Simulation summary

CH3C(CH2)CH3 on Al-terminated θ-CuAl2(001) with 8.2 preadsorbed N atoms per nm², supercell area of 1.46 nm²; rev-vdW-DF2 (remark: the surface itself rearranges; the layer rearranges into a higher form than its reference, and a lower one may exist; the layer has a lower arrangement that the search missed; the search may have missed a lower arrangement of the layer; may include a further rebuilding of the surface); closest C(ads)–Al(surf) contact 2.00 Å; longest C–C bond in the adsorbed species 1.55 Å
the reaction CHCCH2O* → CHCCHO* + H* on Co(0001); harmonic transition-state theory on r2SCAN+rVV10//rev-vdW-DF2 (remark: the same calculation in rev-vdW-DF2 missed its lab check on barriers); log10 kf(200 °C) in s⁻¹ 3.9; log10 kf(300 °C) in s⁻¹ 5.5; log10 kf(400 °C) in s⁻¹ 6.7; common logarithm of the rate constant of the back reaction in s⁻¹ per site, at 300 °C and unit coverages 4.7
amorphous In-Ga-Zn-O (In:Ga:Zn = 2:1:1), O atom (bonded to 4 In; 3.34 Å from the defect) at an O vacancy (charge 0; the missing O was bonded to 1 In, 2 Ga and 1 Zn; nearest metals Ga at 1.6 Å, Ga at 1.6 Å, In at 2.2 Å, Zn at 2.4 Å and In at 3.7 Å); r2SCAN (remark: not checked against measurements; a learned potential made the glass; with the core hole its sign may differ); O 1s XPS binding energy shift (initial-state approximation) referenced to the mean of all O sites in the defect-free film 0.30 eV; initial-state oxygen 1s core-electron binding energy minus that of the same atom without the defect 0.04 eV
unmodified platinum (111), ordered monolayer of the phosphonic acid C12H27O3P (R-PO(OH)2 → RPO3H* + ½ H2, R = dodecyl); rev-vdW-DF2 (remark: not checked against measurements; a small difference, which magnifies errors; at one density or more, includes a rearrangement of the surface); incremental reaction energy per added molecule (4.28 → 5.00 nm⁻², negative if exothermic) -1.7 eV
H–Ge(100)(2×1) with one Ge–H bond per dimer atom, reacted Cl2 (split into 2 × Cl (on Ge)), adsorbed at a surface density of 0.78 × 10¹⁴ per cm²; r2SCAN on r2SCAN+rVV10 geometries (remark: other products may be lower); adsorbate-induced vacuum level shift relative to the adsorbate-free surface 0.49 eV
the gas-phase dissociation Cr(CO)5(NCMe) → Cr(CO)5 + MeCN, NCMe: acetonitrile; B2GP-PLYP-D3(BJ)//ωB97X-D3(BJ) (remark: not checked against measurements); dissociation energy at 0 K 1.56 eV
4H-SiC [P63mc], As on Si's site next to B on Si's site, 4H polytype, charge 0, on the Si site with 4 C at 1.88 to 1.89 Å and the Si site with 4 C at 1.89 to 1.90 Å, atom: B with 4 C at 1.76 to 1.77 Å, part of the defect; r2SCAN; ground-state partial charge on boron from Bader analysis 1.72 e
SiH2CH3 adsorbed on Co/Si-terminated CoSi(100) precovered with 3.2 Me-amd per nm², 1.56 nm² cell, Me-amd: N,N'-dimethylacetamidinate; RPBE//rev-vdW-DF2 (remark: the same calculation in rev-vdW-DF2 missed its lab check on clean surfaces; the layer has a lower arrangement that the search missed; the clean surface's cell may differ in width); adsorption energy difference from the bare surface (positive if weaker) 1.48 eV
the aqueous cleavage of the Si-O bond of Si(OH)2F-OSiH3 (a cluster model of SiO2) by HF, 2 further explicit waters, etchant at 1 mol/L, associative path; ωB97M-V/C-PCM//B3LYP-D4 (remark: this method missed its lab check); ΔG(separated reactants → reactant complex) at 25 °C 23.7 kJ mol⁻¹; G_rel of the 1st TS (Si–F formation with 2-fold H transfer, 25 °C, separated reactants as reference) 56.6 kJ mol⁻¹; G_rel of the 1st intermediate (adduct, T = 25 °C, referenced to separated reactants) 41.9 kJ mol⁻¹; G(TS2) − G(separated reactants) for H transfer at 25 °C 42.4 kJ mol⁻¹; relative free energy at 25 °C of the adduct formed as the second intermediate, with the sum of the isolated reactants set to zero 38.5 kJ mol⁻¹; Gibbs energy ΔG of the Si–O bond-breaking transition state TS3 at 25 °C referenced to infinitely separated reactants 39.5 kJ mol⁻¹
amorphous In-Ga-Zn-O (In:Ga:Zn = 2:3:1), O atom (bonded to 2 In and 1 Ga; 3.50 Å from the defect) at an O vacancy (charge 0; the missing O was bonded to 1 In, 1 Ga and 1 Zn; nearest metals In at 1.8 Å, Ga at 2.0 Å, Zn at 2.2 Å, In at 3.3 Å and In at 3.5 Å); r2SCAN (remark: such values missed their lab check; a learned potential made the glass; includes a lasting rearrangement of the glass); NQCC C_Q for ¹⁷O 3.76 MHz; quadrupole asymmetry parameter η 0.41
amorphous In-Ga-O with In:Ga = 1:1, O atom (bonded to 4 In; to 3 In without the defect; 3.02 Å from the defect) at an O vacancy with one H 3.2 Å away (charge -1; as H on metal; the missing O was bonded to 3 In and 1 Ga; the metals nearest to the vacant site are Ga at 1.7 Å, In at 1.8 Å, In at 2.5 Å, Ga at 3.6 Å and Ga at 3.7 Å); r2SCAN (remark: not checked against measurements; a learned potential made the glass; metals trap two of the electrons, and in HSE06 such forms are almost never as stable as charge +1; without the cell's charged background, about 0.2 eV higher per unit of positive charge; with the core hole its sign may differ); O 1s XPS binding energy shift (initial-state approximation) referenced to the mean of all O sites in the defect-free film -0.20 eV; initial-state oxygen 1s core-electron binding energy minus that of the same atom without the defect 0.31 eV
zinc-blende GaAs [F-43m], N on As's site next to interstitial H, charge 0, spin 1/2, about C3v symmetry, nucleus: Ga with 1 H at 2.19 Å and 3 As at 2.43 Å, with the most spin; HSE06 (remark: the isotropic part lacks core polarization); ⁶⁹Ga A-tensor eigenvalue of least magnitude 1126 MHz; middle principal value of A(⁶⁹Ga) by magnitude 1126 MHz; largest-magnitude principal value of the ⁶⁹Ga hyperfine tensor 1428 MHz
Si(100)-(2×1), with one H on each dimer atom, band of the Si-H stretch of SiH bonded to three Si (6 modes per cell) at the reacting site before the step Si-H* + Ru(EtCp)(dmpd) → Si-Ru(EtCp)* + Hdmpd (dmpd = 2,4-dimethylpentadienyl), 1.2 nm² cell; r2SCAN+rVV10; average bond length for the stretching mode 1.493 Å; Cartesian interatomic force constant along the bond 16.1 eV/Å²
1T-HfS2 [P-3m1], K on Hf's site, with the pure elements as reservoirs; rev-vdW-DF2 with HSE06 band edges (remark: a lower state may be missing; not checked against measurements); E_form (EF at midgap) 5.26 eV; energetically most favorable charge state, Fermi level halfway between VBM and CBM -3 e
B3 AlP, Pd-for-Al substitution; r2SCAN with HSE06 band edges (remark: such peaks were too low in GaN); emission peak energy for radiative hole capture in charge state -1 1.07 eV
the reaction 5 Ni2Al3(s) + Ni(iPr-dad)2(g) → 11 NiAl(s) + 4 AlN(s) + 8 C(s) + 8 CH4(g), iPr-dad: 1,4-diisopropyl-1,4-diazabutadiene; optB88-vdW//rev-vdW-DF2 (remark: this method missed its lab check, putting depositions too far uphill); ZPE-uncorrected reaction energy (electronic energies only) -16.17 eV; free energy of reaction, ΔGr, at 200 °C and a partial pressure of 1 bar for each gas -21.17 eV; free energy of reaction, ΔGr, at 300 °C and a partial pressure of 1 bar for each gas -22.06 eV; free energy of reaction, ΔGr, at 400 °C and a partial pressure of 1 bar for each gas -22.93 eV
luzonite Ga3AlAs4 [P-43m], interstitial Cr, an ordered alloy, with the pure elements as reservoirs; rev-vdW-DF2 with HSE06 band edges (remark: a lower state may be missing; not checked against measurements); E_form (EF at midgap) 2.41 eV; energetically most favorable charge state, Fermi level halfway between VBM and CBM 1 e
InGaZnO4 (amorphous, quench rate = 270 K/ps), O atom (neighbours Ga at 1.90 Å (which has 4 O), Zn at 1.97 Å (4 O), In at 2.24 Å (5 O), In at 2.28 Å (6 O)), undefected host, quenched structure no. 8, broadening width 1 eV, energies corrected to reproduce the experimental peak in ZnO; r2SCAN with a full core hole (remark: not checked against measurements; a learned potential made the glass); maximum cross-section σ_max of the 1st of 2 O K-edge absorption peaks 1.30 Mb; O K-edge absorption cross section at the 2nd of 2 peaks 0.84 Mb
a Ga vacancy near the interface of pseudomorphic In0.5Ga0.5As on InP(001), 8.1 Å into the In0.5Ga0.5As from interface 1, at a site bonded to 4 As; HISS (remark: one site in one model; a metastable level in HSE06; the same calculation in HSE06 missed its lab check); ε(-2/-3) − E_VBM, In0.5Ga0.5As 0.69 eV
AlMe2(OiPr) adsorbed on bare GaN(10-10), coverage 1.01 per nm², reacted: split into AlC4H10O (on Ga and N) and CH3 (on Ga), 1 Al-C bond opened; rev-vdW-DF2//r2SCAN+rVV10 (remark: not checked against measurements; counts from the monomer, though the vapour can be largely dimers; other products may be lower); ΔE_ads, reactive, from the gas phase (exothermic < 0) -3.72 eV
an extra Sb atom in amorphous SiBCN with 8% H, charge +1, Fermi level at mid-gap, mean over cells' lowest sites; r2SCAN+rVV10 on r2SCAN geometries (remark: not checked against measurements; the glass is a bond-switching model; the guest binds to a flaw of the glass in some cells; the glass settled further in some cells; charge or spin leaves the guest in some cells); solution energy with bulk antimony as the reference state 1.55 eV; insertion energy relative to an isolated Sb atom -1.24 eV
2H-WS2, W vacancy, N↑ − N↓ equivalent to 0 μB at q = 0 and 1 μB at q = -1; DD-r2SCAN; (0/-) charge transition level above the VBM 0.26 eV; (0/-) charge transition level below the CBM 1.25 eV
the aqueous cleavage of the Si-Si bond of SiHF-Si on an edge of a ten-atom cage cut from silicon and capped with H, as on a (100) face (a cluster model of silicon) by water (helped by H3PO4), 3 further explicit waters, etchant at 1 mol/L, an alternative to the lowest path found, associative path; LC-ωPBE-D3(BJ)/SMD//B3LYP-D4 (remark: this method missed its lab check); maximum Gibbs energy rise from the reactants or any minimum to a later transition state at 25 °C 121.2 kJ mol⁻¹
Au on Si's site near the interface of SiO2 on Si0.75Ge0.25(001) strained to Si, depth in Si0.75Ge0.25 = 3.6 Å, relative to interface 1; TASK (remark: one site in one model; one charge is only metastable); ε(+1/0) − E_VBM, Si0.75Ge0.25 -0.37 eV; ε(-1/-2) − E_VBM, Si0.75Ge0.25 1.11 eV
clean zb ZnS(110) slab, etch step *Zn + *SH + HCl(g) → *Zn-Cl + H2S(g) (HCl turning SH into H2S; once the site has reacted with 1 HCl), 1.22 nm² supercell; rev-vdW-DF2//r2SCAN+rVV10 (remark: not checked against measurements; the product is barely a minimum); reaction energy before product desorption, relative to the separated reactants 0.16 eV
amorphous In-Ga-Zn-O (In:Ga:Zn = 1:1:4), O atom (neighbours Zn at 1.90 Å (which has 4 O), Zn at 1.92 Å (4 O), Zn at 1.93 Å (4 O), In at 2.58 Å (6 O); 2.68 Å from the defect) at interstitial H (charge -1; as H on metal; nearest metals Zn at 1.7 Å, In at 2.0 Å, Zn at 2.8 Å, In at 3.3 Å and Zn at 3.4 Å); LAK on r2SCAN geometries (remark: such values missed their lab check; a learned potential made the glass; usually not the lowest form at this charge; the sign means little, as η is near 1); NQCC C_Q for ¹⁷O 2.45 MHz; quadrupole asymmetry parameter η 0.94
Si_Ga substitutional defect near the Al2O3/In0.5Ga0.5As(001) interface (cation-terminated In0.5Ga0.5As face), 3.7 Å from interface 1 into the In0.5Ga0.5As, whose upper (001) face is cation-terminated and abuts Al2O3; r2SCAN (remark: one site in one model; shallow levels aren't counted); thermodynamically stable charge state for all Fermi levels in the In0.5Ga0.5As gap 1 e
bare θ-TaN(0001), ending in Ta, Mo atom (in F4Mo; bonded to 4 F, and to Ta of the surface) of reacted MoF6 (split into F4Mo (on Ta) and 2 × F (on Ta)), coverage 1.12 per nm²; r2SCAN on r2SCAN+rVV10 geometries (remark: the surface is metastable, as it has a lower form; other products may be lower); Bader effective charge of molybdenum in the ground state 1.43 e; Bader charge of Mo with the core hole (hole charge included) 1.11 e; adsorbate Bader electron gain in the core-hole state (overstates charge transfer) 1.20
monolayer NbOBr2 (NbOI2 type), +2% along the metal-oxygen chain axis, halogen-bridged axis held at its value, relaxed from the polar configuration; LDA (remark: not checked against measurements); 2-dimensional stress along the metal–oxygen chain axis, positive when tensile 2.22 N/m; in-plane 2D stress along the halogen-bridged direction (positive = tensile) 0.12 N/m
Si-Cl bond cleavage in Si(SiH3)3-Cl (cluster model of halogen-etched Si) by aqueous OH⁻, 1 further explicit water, etchant at 1 mol/L, direct path with no adduct; ωB97M-V/SMD//B3LYP-D4 (remark: this method missed its lab check; no saddle was found, so a constrained structure stands in for it; with so few waters the separated reactants lie too high, so the etchant seems too reactive); ΔE_elec of the TS relative to the reactant asymptote, Si-O forms, Si-Cl breaks, one H transfers -19.9 kJ mol⁻¹
[Ba(OH)(H2O)7]⁺(aq), triangular dodecahedral, 2S+1 = 1; ωB97M-V/SMD//B3LYP-D4 with no outer waters; Ba-OH bond order (Wiberg) 0.06; maximum Ba–OH₂ Wiberg bond index 0.04
Ti substituting Co at the coincidence heterointerface of B20-structure CoSi(001) with O-terminated α-quartz SiO2(0001), one impurity atom per 1.54 nm², near-coincidence match of 8:7 surface cells, in-plane rotation 0°, misfit accommodated by straining SiO2 2.9% and 1.8%; PBEsol (remark: the same calculation in r2SCAN missed its lab check; an idealized interface, with no sites tried inside the SiO2; the partner has distorted; the host has moments that may be an artifact; the interface was relaxed in a higher electronic state; the conductor would break within itself first; the fracture surfaces are metastable; the bare oxygen-rich face may have a lower form); Rice-Wang embrittlement energy per solute atom, signed negative for embrittlers and positive for cohesion enhancers, solute ending up on the CoSi fracture surface 0.80 eV